DFT results

* Al5Mo (C2/c, #15), substitutional yttrium on the molybdenum site, 1 in 6: HSE12 density of states within about 0.4 eV of the Fermi energy 0.171 states/eV per atom